Simulation summary

According to PBEsol on HSE06 geometries, a technetium dopant on a gallium site in β-gallium sesquioxide (charge +3, spin 1/2, on the Ga site with 4 O at a mean 1.84 Å, about Cs symmetry, nucleus: Tc with 4 O at 1.73 to 1.76 Å, part of the defect and with the most spin) (remark: transition-metal guests' couplings missed their lab check; the orbital term is left out, and may be large) has an isotropic hyperfine coupling constant a<sub>iso</sub> of ⁹⁹Tc of -55.4 MHz and a technetium-99 anisotropic hyperfine coupling b (A∥ = a + 2b) of 110 MHz.
According to PBEsol on HSE06 geometries, a technetium dopant on a zinc site in zinc monoxide (ZnO) (charge +2, spin 1/2, about Cs symmetry, nucleus: Tc with 5 O at 1.84 to 2.15 Å, part of the defect and with the most spin) (remark: transition-metal guests' couplings missed their lab check; the ground state is unsure; the orbital term is left out, and may be large) has an isotropic hyperfine coupling constant a<sub>iso</sub> of ⁹⁹Tc of -243 MHz and a technetium-99 anisotropic hyperfine coupling b (A∥ = a + 2b) of -119 MHz.